{"formula": "inverse Heusler Fe2RhGe", "xc": "r2SCAN meta-GGA", "bulk modulus [GPa]": 189}
{"formula": "FeSi-type CrGe", "xc": "DFT (PBEsol)", "bulk modulus [GPa]": 172}
{"formula": "MgCu", "sg": "Pm-3m, no. 221", "xc": "r2SCAN meta-GGA", "bulk modulus [GPa]": 77}
{"formula": "ZnInMoO4", "sg": "Imma, no. 74", "xc": "r2SCAN+U", "bulk modulus [GPa]": 162}
{"formula": "Li2YMn2Zr2N6H", "sg": "Cm, no. 8", "xc": "r2SCAN meta-GGA", "bulk modulus [GPa]": 134}
{"formula": "Rb2CuFeCl6", "sg": "Fm-3m", "xc": "r2SCAN+U+rVV10", "bulk modulus [GPa]": 42}
{"formula": "NbFeSi", "sg": "Pnma, no. 62", "xc": "DFT (PBEsol)", "bulk modulus [GPa]": 236}
{"formula": "Li3Pt6Al", "sg": "Cmmm, no. 65", "xc": "r2SCAN meta-GGA", "bulk modulus [GPa]": 167}
{"formula": "MgSb2Te4", "sg": "P-3m1, no. 164", "xc": "r2SCAN+rVV10", "bulk modulus [GPa]": 30}
{"formula": "TiGeSi", "sg": "Cmcm, no. 63", "xc": "r2SCAN meta-GGA", "bulk modulus [GPa]": 125}
{"formula": "Rb8Ba6Lu6SnTe7O42", "sg": "R-3", "xc": "r2SCAN meta-GGA", "bulk modulus [GPa]": 142}
{"formula": "Ti6Al2N", "sg": "I4/mmm, no. 139", "xc": "r2SCAN meta-GGA", "bulk modulus [GPa]": 144}
{"formula": "Ca3P2", "sg": "R-3c, no. 167", "xc": "r2SCAN meta-GGA", "bulk modulus [GPa]": 45}
{"formula": "RhPtZn2", "sg": "Fm-3m", "xc": "r2SCAN meta-GGA", "bulk modulus [GPa]": 200}
{"formula": "Cu2OF2", "sg": "C2/c", "xc": "r2SCAN+rVV10", "bulk modulus [GPa]": 120}
{"formula": "Li7AsO2", "sg": "Fd-3m", "xc": "r2SCAN meta-GGA", "bulk modulus [GPa]": 59}
{"formula": "Ti2O3", "sg": "Immm", "xc": "r2SCAN+U", "bulk modulus [GPa]": 186, "experiment": "Ti2O3 (R-3c): bulk modulus = 208 GPa"}
{"formula": "AlSnF7", "sg": "P3121, no. 152", "xc": "r2SCAN meta-GGA", "bulk modulus [GPa]": 40}
{"formula": "Rb8Ag2WS8", "sg": "C2, no. 5", "xc": "r2SCAN meta-GGA", "bulk modulus [GPa]": 14}
{"formula": "K2VO(SeO4)2", "sg": "Cc, no. 9", "xc": "r2SCAN meta-GGA", "bulk modulus [GPa]": 47}
{"formula": "Ni5Fe6TiO16", "sg": "P2/m", "xc": "r2SCAN+U", "bulk modulus [GPa]": 197}
{"formula": "Cu3PtO4", "sg": "Pmna, no. 53", "xc": "r2SCAN+U+rVV10", "bulk modulus [GPa]": 177}
{"formula": "Ti2Mn3Al", "sg": "P63/mmc", "xc": "r2SCAN meta-GGA", "bulk modulus [GPa]": 78}
{"formula": "Pd2VO6", "sg": "P42/mnm, no. 136", "xc": "r2SCAN meta-GGA", "bulk modulus [GPa]": 233}